First-principles data

reaction Si2H6* → 2 SiH3* on Si-terminated tetragonal WSi2(112) precovered with 4.8 CH3 per nm², 1.24 nm² surface supercell / RPBE//rev-vdW-DF2 (remark: the barrier may be too high, as the path starts above the reactants' lowest state; the layer rearranges into a higher form than its reference, and a lower one may exist) / reverse activation barrier from the separately adsorbed products 1.58 eV / transition-state energy referenced to the vapor-phase reactant 2.86 eV / change in apparent activation energy relative to the clean surface, both measured from the gas phase 1.93 eV
SiH₂I₂* → SiHI₂* + H* on the Si-terminated NiSi₂(111) surface with 5.2 CH₂CHCH₂/nm² preadsorbed, 1.15 nm² surface supercell / optB88-vdW//rev-vdW-DF2 (remark: the same calculation in rev-vdW-DF2 missed its lab check on clean surfaces' barriers; the surface itself rearranges; the layer rearranges into a higher form than its reference, and a lower one may exist; the layer has a lower arrangement that the search missed; the search may have missed a lower arrangement of the layer; the barrier may be too low, as DFT didn't follow the whole path) / reverse activation barrier from the separately adsorbed products 1.13 eV
the reaction Ir(CH2CCH2)(CO)3* → Ir(CO)3* + CH2CCH2* on Ir(111) precovered with 6.2 CH3C per nm², 1.61 nm² cell / RPBE//rev-vdW-DF2 / reverse activation barrier from the separately adsorbed products 1.09 eV
H loss from Si₃H₈* to give SiH₃SiHSiH₃* and H* on the Si-terminated (112) facet of tetragonal-phase MoSi₂ already carrying 5.6 I adatoms per nm², 1.24 nm² surface supercell / r2SCAN+rVV10//rev-vdW-DF2 (remark: the same calculation in rev-vdW-DF2 missed its lab check on clean surfaces' barriers; the surface itself rearranges; the layer rearranges into a higher form than its reference, and a lower one may exist; the barrier may be far too high, as the path may not begin at the reactant's lowest pose; the search may have missed a lower arrangement of the layer) / reverse activation barrier from the separately adsorbed products 1.41 eV
the reaction H2O* → OH* + H* on Mo(321) precovered with 2.4 (Cp) per nm², 1.67 nm² cell / RPBE//rev-vdW-DF2 (remark: the layer rearranges into a lower form than its reference; the layer has a lower arrangement that the search missed) / reverse activation barrier from the separately adsorbed products 2.11 eV
SiH₃CH₃_ad → CH₃_ad + SiH₃_ad on Br-precovered Mo₃Si(110) (Si-term., 7.4 Br_ad/nm²), 1.35 nm² surface supercell / optB88-vdW//rev-vdW-DF2 (remark: the same calculation in rev-vdW-DF2 missed its lab check on clean surfaces' barriers; the layer rearranges into a higher form than its reference, and a lower one may exist; an adsorbed state may be short-lived) / reverse activation barrier from the separately adsorbed products 0.19 eV
the reaction N2H4* → NH2NH* + H* on Ru(0001) precovered with 5.9 C2H5 per nm², 1.02 nm² cell / RPBE//rev-vdW-DF2 / reverse activation barrier from the separately adsorbed products 1.47 eV / change in apparent activation energy relative to the clean surface, both measured from the gas phase 1.16 eV
reaction SiH3Cl* → SiH2Cl* + H* on Si-terminated IrSi(011) (axes b < a < c) precovered with 2.5 CH2CHCH2 per nm², 1.57 nm² surface supercell / RPBE//rev-vdW-DF2 (remark: the layer rearranges into a higher form than its reference, and a lower one may exist; DFT didn't follow the whole path) / reverse activation barrier from the separately adsorbed products 2.36 eV / transition-state energy referenced to the vapor-phase reactant 1.19 eV / change in apparent activation energy relative to the clean surface, both measured from the gas phase 0.90 eV
the reaction SiH2I2* → SiH2I* + I* on Si-terminated TaSi2(10-12) precovered with 6.5 I per nm², 1.53 nm² cell / r2SCAN+rVV10//rev-vdW-DF2 (remark: the same calculation in rev-vdW-DF2 missed its lab check on clean surfaces' barriers; the surface itself rearranges; the layer rearranges into a higher form than its reference, and a lower one may exist; the barrier may be far too high, as the path may not begin at the reactant's lowest pose; the search may have missed a lower arrangement of the layer) / reverse activation barrier from the separately adsorbed products 1.03 eV
Si₃H₈* → SiH₃SiH₂* + SiH₃* on the (100) face of CoSi, Co/Si-terminated, with 3.4 CH₂CHCH₂ nm⁻² preadsorbed, 1.17 nm² surface supercell / optB88-vdW//rev-vdW-DF2 (remark: the same calculation in rev-vdW-DF2 missed its lab check on clean surfaces' barriers; the layer rearranges into a higher form than its reference, and a lower one may exist; the barrier may be far too high, as the path may not begin at the reactant's lowest pose; a lower path, on which other bonds change too, may exist) / reverse activation barrier from the separately adsorbed products 2.96 eV
reaction SiH₃CH₃* → CH₃* + SiH₃* on Si-terminated C54-TiSi₂(111) precovered with 4.4 CH₃CH(CH₃)O per nm², 1.36 nm² surface supercell / rev-vdW-DF2 (remark: this method missed its lab check on clean surfaces' barriers; the surface itself rearranges; the layer rearranges into a higher form than its reference, and a lower one may exist; an adsorbed state may be short-lived; the layer has a lower arrangement that the search missed; counts from the reactant's rearranged layer; the top may be too high, as its layer is in a higher form than the reactant's; the search may have missed a lower arrangement of the layer) / reverse activation barrier from the separately adsorbed products 1.06 eV
the reaction SiHCl3* → SiHCl2* + Cl* on Ni-terminated δ-Ni2Si(100) (axes b < a < c) precovered with 22.9 Ni per nm², 1.05 nm² cell / optB88-vdW//rev-vdW-DF2 (remark: the same calculation in rev-vdW-DF2 missed its lab check on clean surfaces' barriers; the saddle is mainly another motion than the bond's breaking) / reverse activation barrier from the separately adsorbed products 2.26 eV / transition-state energy referenced to the vapor-phase reactant -0.83 eV
reaction SiHCl3* → SiHCl2* + Cl* on Si-terminated PtSi(011) (axes b < a < c) precovered with 3.8 CH3 per nm², 1.58 nm² surface supercell / RPBE//rev-vdW-DF2 (remark: the saddle is mainly another motion than the bond's breaking) / reverse activation barrier from the separately adsorbed products 1.98 eV / transition-state energy referenced to the vapor-phase reactant 1.01 eV
the reaction SiH3Cl* → SiH3* + Cl* on Si-terminated NbSi2(10-12) precovered with 5.2 I per nm², 1.53 nm² cell / optB88-vdW//rev-vdW-DF2 (remark: the same calculation in rev-vdW-DF2 missed its lab check on clean surfaces' barriers; the layer rearranges into a higher form than its reference, and a lower one may exist; an adsorbed state may be short-lived; the saddle has no imaginary mode on a rigid slab; the surface itself rearranges) / reverse activation barrier from the separately adsorbed products 1.21 eV
reaction Si3H8* → SiH3SiHSiH3* + H* on Si-terminated MnP-type RhSi(011) (axes b < a < c) precovered with 4.4 CH2CHCH2 per nm², 1.58 nm² surface supercell / RPBE//rev-vdW-DF2 (remark: the layer rearranges into a higher form than its reference, and a lower one may exist; a pose with a barely broken bond is lower; an adsorbed state may be short-lived; the saddle has no imaginary mode on a rigid slab; the barrier may be too low, as DFT didn't follow the whole path) / reverse activation barrier from the separately adsorbed products 0.83 eV
elementary step AlH(CH₃)₂* → Al(CH₃)₂* + H* on NiAl(110) (Al/Ni termination, CH₂CHCH₂ precoverage 3.2 nm⁻²), 0.94 nm² surface supercell / RPBE//rev-vdW-DF2 (remark: the layer rearranges into a lower form than its reference) / reverse activation barrier from the separately adsorbed products 0.44 eV